Task: estimate the v2-sregTM result for the (001) surface of SrMg2Pt [Cmcm] (4.1 Å film).
Answer: electron work function 3.3 eV

Task: estimate the r2SCAN meta-GGA result for the vanadium copper telluride V$_{4}$CuTe$_{8}$ [F$\bar{4}$3m, cubic].
Answer: electronic density of states near the Fermi level (within about 0.4 eV) 0.469 states/eV per atom, spin polarization near the Fermi level 33.30 % and highest spin moment of any atom 1.879 μ_B

Q: What does SOGGA give for a neutral In-on-Ga antisite (next to 1 In and 3 S) in In3GaSe2S2 [Pm] (32-atom cell, from the pure elements) (remark: doubtful: it includes the strain energy of another functional's geometry)?
A: The formation energy E$_{f}$ is 0.0 eV.

Q: What does DFT-LDA give for a nanosheet of titanium tin tantalum sulfide TiSn$_{2}$TaS$_{8}$ [P2/m, monoclinic] (2 ML)?
A: The electron work function is 6.0 eV.

Q: What does r2SCAN+rVV10 give for the (11$\bar{2}$0) surface plane of barium nickel silicide BaNi$_{2}$Si [P6$_{3}$/mmc, hexagonal] (10.0 Å thick)?
A: The electron work function is 2.8 eV.

Q: What does PBEsol+D3(BJ) give for Mg6BiSbN [F-43m]?
A: The electronic density of states near the Fermi level (within about 0.4 eV) is 0.389 states/eV per atom.

Task: estimate the r2SCAN0 result for hexagonal-diamond Ge [P6$_{3}$/mmc, hexagonal] (remark: doubtful: the run may have ended in a false, metastable or unconverged electronic or spin state).
Answer: calculated largest energy gap near the Fermi level 0.413 eV and calculated HOMO-LUMO energy gap ΔE$_{HL}$ 0.413 eV

Task: estimate the r2SCAN meta-GGA result for a neutral missing zinc atom (site 5 of 5) in Zn$_{5}$Se$_{3}$Te$_{2}$ [R3m, rhombohedral] (40-atom cell, chemical potentials of the pure elements) (remark: doubtful).
Answer: formation energy E$_{f}$ 2.9 eV

Q: What does AM05 give for a neutral copper-on-bismuth antisite defect in barium copper bismuth telluride BaCuBiTe$_{3}$ [P$\bar{1}$, triclinic] (36 atoms/cell)?
A: The calculated largest energy gap near the Fermi level is 0.806 eV and the calculated HOMO-LUMO energy gap ΔE$_{HL}$ is 0.000 eV.

Q: What does DFT (PBEsol) give for a neutral Ti vacancy in Ba3Ti2MnO9 [P-3m1] (30-atom cell)?
A: The net spin magnetisation per cell is 2 μ_B and the highest spin moment of any atom is 1.390 μ_B.

Task: estimate the r2SCAN meta-GGA result for the gold gallium antimonide Au$_{4}$Ga$_{3}$Sb$_{3}$ [P3m1, trigonal].
Answer: cell length a 4.416 Å and cell length c 13.10 Å

Task: estimate the r2SCAN meta-GGA result for Ag2Cu5 [I4/mmm].
Answer: enthalpy of formation 0.1 eV atom⁻¹

Task: estimate the DFT-LDA result for the potassium iridium selenide KIrSe$_{2}$ [R$\bar{3}$m, rhombohedral] (remark: doubtful: it includes the strain energy of another functional's geometry).
Answer: enthalpy of formation -0.7 eV atom⁻¹

Task: estimate the DFT (PBEsol) result for the (0 1 0) surface plane of intermetallic AuAg$_{4}$Sn [Amm2, orthorhombic] (9.2 Å thick).
Answer: calculated E$_{gap}$ 0.0 eV

Q: What does r2SCAN meta-GGA give for the (10$\bar{1}$0) surface plane of intermetallic CsSnBi [P6$_{3}$mc, hexagonal] (4.0 Å thick)?
A: The electron affinity (EA) is 3.6 eV.

Task: estimate the DFT (PBEsol) result for Cu6AlSn [P-6m2].
Answer: electronic density of states near the Fermi level (within about 0.4 eV) 0.293 states/eV per atom

Task: estimate the DFT (PBEsol) result for In substituting for Ge in CoTl2GeO6 [R3] (1 in 4).
Answer: electronic density of states near the Fermi level (within about 0.4 eV) 0.379 states/eV per atom, spin polarization near the Fermi level -69.24 %, net spin magnetisation per cell 13.19 μ_B and highest spin moment of any atom 2.613 μ_B

Task: estimate the optB88-vdW result for the strontium niobium oxide Sr$_{3}$Nb$_{2}$O$_{7}$ [I4/mmm, tetragonal].
Answer: electronic density of states near the Fermi level (within about 0.4 eV) 0.231 states/eV per atom

Task: estimate the HSEsol result for substitutional iridium on the ruthenium site in intermetallic W$_{2}$RuNi [P4/mmm, tetragonal] (1 out of 8).
Answer: electronic density of states near the Fermi level (within about 0.4 eV) 0.403 states/eV per atom

Task: estimate the HSE06 hybrid DFT result for substitutional silicon on the aluminum site (next to 7 Al, 3 Ir and 1 V) in intermetallic VIr$_{2}$Al$_{8}$ [Immm, orthorhombic] (1 out of 32).
Answer: electronic density of states near the Fermi level (within about 0.4 eV) 0.109 states/eV per atom

Task: estimate the HSE06 hybrid DFT result for a neutral zinc-on-aluminum antisite defect (6-fold site) in intermetallic Y$_{3}$Zn$_{2}$Al$_{7}$ [R$\bar{3}$m, rhombohedral] (48-atom cell, chemical potentials of the pure elements) (remark: doubtful: it includes the strain energy of another functional's geometry).
Answer: formation energy E$_{f}$ 0.0 eV

Q: What does DFT (PBEsol) give for orthorhombic Pb2SnSTeSe [Cmcm, no. 63] (remark: doubtful: the cells may differ in a second way, such as a distortion that only some of them made, so their differences needn't come from the stated change)?
A: The calculated E$_{gap}$ is 0.0 eV.

Q: What does r2SCAN meta-GGA give for a (100) surface slab of yttrium iridium phosphide YIr$_{2}$P$_{2}$ (approximately 8 Å thick, indexed in the ordered unit cell, with Rh on the outermost Ir sites)?
A: The electronic density of states near the Fermi level (within about 0.2 eV) is 0.371 states/eV per atom.

Q: What does SOGGA give for Ta3Ni4 [I4/mmm]?
A: The electronic density of states near the Fermi level (within about 0.2 eV) is 0.513 states/eV per atom.